crystal; case; functional; remark; energy of reaction to the adsorbed products, desorption energy not included [eV]
Pt(111) with 3.7×10¹⁴ cm⁻² F adsorbed on the terrace; etch step *PtF4 + *F → PtF5(g) (the Pt is an adatom, and takes F from the terrace), 1.07 nm² cell; rev-vdW-DF2//r2SCAN+rVV10; "not checked against measurements; other bonds change too"; 0.02